According to r2SCAN, LaNiSb [F-43m] has a structural energy difference, ZrBeSi prototype minus this structure of -33 meV per atom.